Computed values

We ran optB88-vdW//rev-vdW-DF2 on the reaction AlFI2* → AlFI* + I* on Al/Ni-terminated NiAl(110) (remark: the same calculation in rev-vdW-DF2 missed its lab check) and found that its energy of the transition state relative to the gas-phase reactant is -2.03 eV.
We ran PBEsol (partly with r2SCAN force constants) + T-matrix and Boltzmann transport on a Co-for-Al substitution in alpha-Al<sub>2</sub>O<sub>3</sub> (uncharged defects at 1E20/cm3, mean over crystal directions) (remark: the same calculation in r2SCAN missed its lab check) and found that its reduction of the lattice thermal conductivity at 300 K is 7.0 % and its added thermal resistivity at 300 K is 2.1 m K/kW.
We ran r2SCAN-D4//PBE0-D3(BJ) on the gas-phase reaction Si(SiMe3)4 → Si(SiMe3)3 + SiMe3 and found that its bond dissociation enthalpy at 298 K is 297.6 kJ/mol.
When the gas-phase dissociative electron attachment e⁻ + GaH2(NMe3) → GaH2⁻ + NMe3 is calculated with PBE0-D3(BJ)//ωB97X-D3(BJ) (remark: not checked against measurements), the thermochemical threshold energy at 0 K is -0.21 eV.
We ran r2SCAN-D4/SMD//B3LYP-D4 on Si–N bond cleavage by F⁻ in the silicon nitride cluster model Si(OH)F<sub>2</sub>-NHSiH<sub>3</sub> in aqueous solution (microsolvated by 3 extra waters, 1 mol/L etchant, associative route) (remark: this method missed its lab check; ωB97M-V's Si-N barriers are far below those from measured etch rates) and found that its Gibbs energy barrier at 25 °C (largest rise from the reactants or any minimum reached first, even off the path) is 54.7 kJ/mol and its log10 of the Eyring rate per bond in s⁻¹ (25 °C, 1 mol/L of etchant) is 3.2.
We ran HSE06 on a Si atom (bonded to 3 Si at 2.33 to 2.39 Å and 1 Ge at 2.40 Å; 1.7 Å into the Si0.5Ge0.5 from the Si0.5Ge0.5/SiO2 interface at the channel's lower face) in a stack of HfO<sub>2</sub> with an interfacial layer of SiO<sub>2</sub> on Si<sub>0.5</sub>Ge<sub>0.5</sub>(001) strained to match silicon (remark: one small model of the interface; the alloy is an ordered stand-in) and found that its intrinsic-atomic-orbital (IAO) charge of Si (ground state) is -0.10 e.
We ran r2SCAN+rVV10 on (Ga, Nb) co-doped monoclinic ZrO<sub>2</sub> (P21/c) with 3.12% Ga and 3.12% Nb on the cation sites (fully relaxed Zr<sub>30</sub>GaNbO<sub>64</sub> supercell, one special quasi-random structure) (remark: not checked against measurements) and found that its mean optical permittivity is 4.92.
When a defect pair of a Sn-for-In substitution and the Ga vacancy in Ga1 In1 O4 Zn1 (P2/m) (ordered cations, ground-state configuration in each charge state) is calculated with HSE06 (remark: not checked against measurements), the relaxation volume (charge -2, Fermi level at the valence band top) is 3.1 Å³, the relaxation volume (charge -2, Fermi level at the conduction band bottom) is -4.3 Å³, the slope of the formation energy with tensile biaxial strain in the (001) plane (charge -2, Fermi level at the valence band top) is -154 meV/% and the slope of the formation energy with tensile strain under uniaxial stress along [100] (charge -2, Fermi level at the valence band top) is -16 meV/%.
We ran ωB97M-V//r2SCAN+rVV10 on Ti(NMe2)4 adsorbed on β-Si3N4(0001) with 6.0 OH and 6.0 NH per nm² (coverage 0.67 per nm², reacted: TiC8H25N4 (with H from the surface, on O)) (remark: not checked against measurements; the surface is metastable, as it has a lower form; other products may be lower) and found that its reactive adsorption energy from the gas (negative if exothermic) is -1.61 eV.
When the gas-phase reaction MnCp(C2H4)(CO)2 → MnCp(C2H4)(CO) + CO is calculated with r2SCAN-D4//PBE0-D3(BJ) (remark: this method missed its lab check), the bond dissociation enthalpy at 298 K is 186.7 kJ/mol.
We ran ωB97M-V//ωB97X-D3(BJ) on gaseous AlH2(SiMe3) (name: dihydrido(trimethylsilyl)aluminium) (remark: not checked against measurements) and found that its vertical ionization energy is 8.80 eV, its adiabatic ionization energy is 7.95 eV, its vertical electron affinity is 0.32 eV, its adiabatic electron affinity is 0.55 eV and its anion vertical detachment energy is 1.10 eV.
We ran r2SCAN with half a core hole on an O atom (neighbours In at 2.08 Å (which has 5 O), In at 2.08 Å (5 O), In at 2.13 Å (6 O)) in a-InGaO (In:Ga = 3:1) (quenched sample no. 2, free of defects, convolved with a 1 eV broadening function, energies calibrated on the observed peak of ZnO) (remark: such values missed their lab check; a learned potential made the glass) and found that its onset of the O K-edge absorption (where the cross-section reaches 0.25 Mb) is 531.11 eV, its centroid of the O K-edge absorption (over 528 to 548 eV) is 538.43 eV, its peak energy of the O K-edge absorption (1st of 3 peaks) is 533.2 eV, its peak energy of the O K-edge absorption (2nd of 3 peaks) is 539.4 eV and its peak energy of the O K-edge absorption (3rd of 3 peaks) is 543.4 eV.
We ran rev-vdW-DF2 on the band of the C-N stretch of N bonded to C and Mo (mixed with the skeletal bend at C bonded to three C and N; Mo-N stretch of N bonded to C and Mo; one mode per cell) at the reacting site after the step O-H* + Mo(NtBu)2(NMe2)2 → O-Mo(NtBu)2(NMe2)* + HNMe2 on (101)-oriented alpha-cristobalite SiO<sub>2</sub> with 4.9 Q3 Si-OH surface sites per nm² (cell covering 1.6 square nanometres) (remark: the product may have lower forms) and found that its mean length of the stretching bonds is 1.448 Å.
When an Al atom (bonded to 4 O at 1.71 to 1.78 Å; 0.2 Å into the amorphous Al2O3 from the interface) in a stack of amorphous ZrO2 on amorphous Al2O3 is calculated with PBEsol ΔSCF on HSE06 geometries (remark: atoms' shifts narrowly missed their lab check; one small model of the interface; the frozen core made Al's shifts 12% off in test molecules), the core-level Al 2p binding-energy shift (relative to the mean line inside the amorphous Al2O3) is -0.58 eV, the initial-state part of the Al 2p shift (relative to the mean line inside the amorphous Al2O3) is -0.31 eV and the final-state (screening) part of the Al 2p shift (relative to the mean line inside the amorphous Al2O3) is -0.27 eV.
When the aqueous cleavage of the In-O bond of In(OH)2(H2O)-OIn(OH)2(H2O) (a cluster model of In2O3) by OH⁻ (3 further explicit waters, etchant at 1 mol/L, hydrolysis) is calculated with ωB97M-V/SMD//B3LYP-D4 (remark: this method missed its lab check; the metal has fewer neighbors than in many solids, so may react far more easily than its film; the metal may hold too few waters; ωB97M-V's barriers on metals are below measured ones; forms with a further bridge, which can be much lower, were left out), the gas-phase electronic part of the Gibbs energy barrier at 25 °C is 38.7 kJ/mol, the continuum solvation part of the Gibbs energy barrier at 25 °C is -6.1 kJ/mol, the zero-point part of the Gibbs energy barrier at 25 °C is -4.3 kJ/mol, the thermal enthalpy part of the Gibbs energy barrier at 25 °C is -0.2 kJ/mol and the entropic (-TΔS) part of the Gibbs energy barrier at 25 °C is -1.3 kJ/mol.
When the etch step (*Si)Si(OH)3 + H2O(g) + NH3(g) → *SiH + NH3(g) + Si(OH)4(g) (H2O breaking the last Si-Si back bond, with NH3 as the proton's relay; once the site has reacted with 2 H2O) on H-terminated Si(100)-(2×1), one H per dimer atom (simulation cell with a 1.18 nm² cross-section parallel to the surface) is calculated with rev-vdW-DF2//r2SCAN+rVV10 (remark: r2SCAN+rVV10 missed its lab check on barriers), the activation barrier (from the adsorbed state) is 0.65 eV, the transition-state energy (relative to the separated reactants) is -0.34 eV, the reverse barrier (from the adsorbed products) is 1.26 eV and the overall barrier (largest rise from any state to a later one, desorption included) is 0.65 eV.
We ran optB88-vdW//rev-vdW-DF2 on the dissociation of adsorbed acac into adsorbed CH<sub>3</sub>C(O)CC(CH<sub>3</sub>)O and H on Ir(211) (acac: acetylacetonate) (remark: the same calculation in rev-vdW-DF2 missed its lab check) and found that its activation barrier from the adsorbed reactant is 0.57 eV.
When O vacancy with 2 added Cl atoms near the amorphous SiO<sub>2</sub>/amorphous InGaZnO<sub>4</sub> interface (0.8 Å from interface 1 on the amorphous InGaZnO<sub>4</sub> side) is calculated with HISS (remark: one site in one model; a lower structure may be missing; includes a wider rearrangement of the stack; its depth differs with its charge; not checked against measurements), the binding energy (positive if bound) relative to 2 free Cl atoms (charge +2 before and after) is 1.45 eV and the binding energy (positive if bound) relative to 2 free Cl atoms (Fermi level at the VBM of amorphous InGaZnO4) is 1.45 eV.
When brookite TiO2 with 2 Al for Ti and 2 F for O in 8 formula units (lowest arrangement found, stress-free, space group P-1) is calculated with HSE06 on r2SCAN+rVV10 geometries (remark: not checked against measurements; the brookite cell's phonons weren't tested), the calculated band gap is 4.35 eV.
When the aqueous conversion of [CoCl4(H2O)2]⁻ (octahedral, singlet) to [CoCl4]⁻ (tetrahedral, quintet) (reaction balanced with liquid water) is calculated with ωB97M-V/SMD//B3LYP-D4 with no outer waters (remark: not checked against measurements; a closed shell was kept, though an open one is lower; a structure keeps a stray imaginary mode), the standard Gibbs energy change at 25 °C is -25.6 kJ/mol.
We ran HSE06 on In8 Ir1 La2 (P4/mmm) (r2SCAN-relaxed structure) and found that its mean Fermi velocity is 8.59 ×10⁵ m/s.
When the reaction Al(CH3CH(CH2)CH3)2(CH3O)* → Al(CH3CH(CH2)CH3)2* + CH3O* on Al-terminated Al3Ta(110) is calculated with harmonic transition-state theory on r2SCAN+rVV10//rev-vdW-DF2 (remark: the same calculation in rev-vdW-DF2 missed its lab check on barriers), the log10 of the backward rate constant in s⁻¹ (300 °C, per site at unit coverages) is 10.1 and the log10 of the reaction probability per collision from the gas (300 °C) is 0.0.
When gallium-doped zinc blende Al<sub>0.67</sub>Sc<sub>0.33</sub>N, 33.3 at.% on the cation sublattice (fully relaxed Sc<sub>16</sub>Al<sub>16</sub>Ga<sub>16</sub>N<sub>48</sub> supercell, one special quasi-random structure) is calculated with r²SCAN, the lattice constant a is 4.580 Å.
We ran HSE06 on a substitutional nitrogen impurity (N_O) in an amorphous oxide of In and Zn in the atomic ratio 1:5 (O site, originally CN = 4 with r(Zn–O) = 1.98, 2.01 Å and r(In–O) = 2.16, 2.23 Å) (remark: a learned potential made the glass; not checked against measurements, and a related check on crystals missed; a single hole may be bound too weakly; one site in one model) and found that its effective correlation energy U is -0.08 eV.
When Ni(CH<sub>3</sub>NC(CH<sub>3</sub>)NCH<sub>2</sub>)* dissociating to Ni* + CH<sub>3</sub>NC(CH<sub>3</sub>)NCH<sub>2</sub>* on NiSi(111) terminated by both Ni and Si is calculated with r2SCAN+rVV10//rev-vdW-DF2 (remark: the same calculation in rev-vdW-DF2 missed its lab check; the saddle has no imaginary mode on a rigid slab), the activation barrier from the adsorbed reactant is 0.83 eV.
We ran scalar-relativistic LDA on the Te–Bi pair (neutral atoms, isolated) (vs. E<sub>cm</sub>, classical scattering on the repulsive part of V(r), lowest state found) (remark: not checked against measurements) and found that its momentum-transfer cross section (at 100 eV) is 6.16 Å², its momentum-transfer cross section (at 300 eV) is 4.05 Å², its momentum-transfer cross section (at 1000 eV) is 2.36 Å² and its momentum-transfer cross section (at 3000 eV) is 1.31 Å².
When indium-doped wurtzite Ga<sub>0.75</sub>Sc<sub>0.25</sub>N (12.5% of cation sites) (σ = 0, monodomain, single SQS configuration, Ga<sub>30</sub>Sc<sub>12</sub>In<sub>6</sub>N<sub>48</sub>) is calculated with HSE06 (remark: the same calculation in r2SCAN+rVV10 missed its lab check), the piezoelectric constant d33 is 8.8 pm/V, the piezoelectric constant d31 is -3.6 pm/V, the piezoelectric constant d15 is -3.4 pm/V and the piezoelectric constant d33,f of a clamped film (along c) is 5.60 pm/V.
When H loss from SiH<sub>3</sub>N(CH<sub>3</sub>)<sub>2</sub>* to give SiH<sub>2</sub>N(CH<sub>3</sub>)<sub>2</sub>* and H* on the Si-terminated (210) facet of HfSi (axis convention b < c < a) is calculated with rev-vdW-DF2, the Si-H distance in the transition state (breaking bond) is 2.04 Å, the magnitude of the transition state's imaginary frequency (rigid slab) is 533 cm-1, the net Bader charge on the adsorbate in the transition state is -0.76 e and the zero-point correction to the forward barrier is -0.08 eV.
We ran optB88-vdW//rev-vdW-DF2 on SiCl<sub>2</sub>F<sub>2</sub>(ads) → SiCl<sub>2</sub>F(ads) + F(ads) on Si-terminated Mo<sub>5</sub>Si<sub>3</sub>(110) (remark: not checked against measurements) and found that its reaction energy (each species adsorbed separately) is -0.54 eV.
When CCHCCHO adsorbed on Mo(321) is calculated with rev-vdW-DF2, the shortest bond from adsorbate C to surface Mo is 2.16 Å, the shortest bond from adsorbate O to surface Mo is 2.08 Å, the longest C-C bond length within the adsorbate is 1.45 Å, the C-H bond length within the adsorbate is 1.10 Å and the C-O bond length within the adsorbate is 1.38 Å.
We ran PBEsol on the (7 -1 1) surface of Al (Fm-3m) (unreconstructed, vicinal to (100)) (remark: not checked against measurements) and found that its work function is 4.26 eV.
We ran PBEsol on a foreign Sn atom on the (111) crystal face of Cu (Fm-3m) (surface: unreconstructed (557), step type: A, terrace width: 12.4 Å, step length per Sn: 7.6 Å, substitution site: step-edge Cu) (remark: converged only to about 0.04 eV) and found that its change in the work function from the clean surface's is 0.03 eV.